Within r2SCAN-L, Ba4Hf3PbO12 (P4/mmm) is found to have a calculated minimum vertical band gap of 1.517 eV.